Computed values

[DD-r2SCANH+SOC] CsRb2MgBr5 in Immm, +1.5% biaxial strain in the (100) plane: computed bandgap = 6.79 eV
[DFT (r2SCAN)] orthorhombic Si3 Sn1 in Pmn21, no. 31: volume per atom = 23.4 Å3/atom
[DFT (r2SCAN)] tetragonal Al1 Ga1 N2 in P4/nmm, no. 129, superlattice with 4/4 periodicity: mass per unit volume = 5.859 g/cc, mean NN distance = 2.025 Å, unit-cell parameter a = 2.921 Å, c-axis lattice parameter = 16.57 Å, mean bond length at the Al site for 6-fold coordination = 2.045 Å, mean bond length at the Ga site for 6-fold coordination = 2.090 Å
[MACE-MPA-0 (machine-learned potential)] AgHg2BSe4 in I-4, +1.6% biaxial strain in the (001) plane, other dimensions held: strain energy Es = 4.185 meV per atom, average in-plane stress (σxx + σyy)/2 (tensile > 0) = 1.607 GPa